Calculated properties

According to HSE06-D3(BJ)//r²SCAN+rVV10, the reaction Cl* + H* → HCl(g) (recombinative desorption) at the two atoms of one dimer (Si-Cl and Sn-H) on H/Si(001)-(2×1), H-covered everywhere but the reaction site (cell cross-section 2.36 nm² parallel to the surface) (remark: r2SCAN+rVV10 missed its lab check on barriers) has an Ea of 2.02 eV, a reverse activation energy from the adsorbed products of 0.06 eV and an overall energy barrier including desorption (largest rise from any state to a later one) of 2.29 eV. At the B3LYP-D4/C-PCM with no outer waters level, Ru(CH3N5)2(OH)2(H2O)2⁺ (aq) (octahedral, doublet, ligand bound by 2 ring N, protonated at ring N ×2; ligand, in any protonation state: 5-aminotetrazolate) shows a bond distance from Ru to the endocyclic N atom of the ligand of 2.075 angstrom, a Ru–OH bond length of 1.958 angstrom and a r(Ru–O_water) of 2.149 angstrom. At the r²SCAN+rVV10 level, tetragonal (P42/nmc) HfO2 with Ta on 12.5% of the cation sites and N on 6.25% of the anion sites (stress-free, one quasi-random Hf28Ta4O60N4 cell) (remark: this method missed its lab check; the tetragonal cell is distorted, and is tetragonal only on average) shows a total energy relative to the ferroelectric orthorhombic phase (Pca21) of 63.2 meV per formula unit. At the RPA+rSE@PBEsol//r²SCAN+rVV10 level, HF adsorbed on fluorinated wurtzite ZnO(10-10), with 11.9 F per nm² (coverage 0.75 per nm², intact) (remark: not checked against measurements; the surface is metastable, as it has a lower form; at best metastable, as a reacted form is lower in r2SCAN+rVV10) shows an adsorption energy E_ads (negative = exothermic) of -0.52 eV. According to optB88-vdW//rev-vdW-DF2, HI* + O* → OH* + I* on W(110) (remark: the same calculation in rev-vdW-DF2 missed its lab check) has a barrier height from the separately adsorbed reactants of 0.18 eV. According to DD-PBE0 on HSE06 geometries, a vacancy of O in HfZrO4 (Pc) (polar orthorhombic phase, Hf and Zr in alternate (001) planes, charge -1, spin 1/2, on the O site with 2 Hf and 2 Zr at a mean 2.19 Å, about C1 symmetry, nucleus: Zr with 6 O at 2.10 to 2.42 Å, with the most spin) (remark: hardly checked against measurements for such a metal; much of the isotropic part may be the PAW potential's error; the isotropic part is numerically unsure by about 3 MHz; the orbital term is left out, and may be large; the isotropic part lacks core polarization) has an isotropic component of the ⁹¹Zr hyperfine tensor of 34.8 MHz. According to HSE06 (partly with r²SCAN force constants) + T-matrix and Boltzmann transport, B on In's site in ZnInGaO4 (R3m) (ordered model, neutral, B relaxed off the site, like an interstitial beside a vacancy, 1e20 defects/cm³, averaged over directions) (remark: the same calculation in r2SCAN missed its lab check; the real, disordered material conducts heat much less well; probably a little high, from the phonon mesh) has a relative decrease in lattice thermal conductivity κL at room temperature of 34 % and an increase in thermal resistivity at room temperature of 21 m K/kW. At the scalar-relativistic r²SCAN level, an isolated system of one neutral lithium atom and one neutral indium atom (pair potential normalized to the Coulomb repulsion of the bare nuclei, lowest electronic state obtained) (remark: not checked against measurements) shows a screening function of the repulsive pair potential at 0.8 Å of 0.0299, a screening function of the repulsive pair potential at 0.9 Å of 0.0215, a screening function of the repulsive pair potential at 1 Å of 0.0155, a screening function of the repulsive pair potential at 1.1 Å of 0.0114, a screening function of the repulsive pair potential at 1.2 Å of 0.00844 and a screening function of the repulsive pair potential at 1.3 Å of 0.00633.